Calculated properties

* gaseous Ga(NCO)3, name: tris(isocyanato)gallium: G0W0@ωB97X-D3(BJ)//ωB97X-D3(BJ) binding energy of the occupied level numbered 1 from the HOMO, degenerate sets counted once 11.7 eV
* tetragonal (P42/nmc) ZrO2 with N on 3.12% of the anion sites and Cl on 3.12% of the anion sites, stress-free, Zr32O60N2Cl2 cell: PBEsol (remark: the same calculation in r2SCAN+rVV10 missed its lab check; the tetragonal cell is distorted, and is tetragonal only on average; linear only in small fields; functionals disagree widely) one third of the trace of the static dielectric tensor at fixed strain 86.6, lowest principal low-frequency permittivity at constant strain, electronic plus ionic 22.3, intermediate principal static κ at fixed strain 61.4, ε_max^S (static, largest principal value) 176.1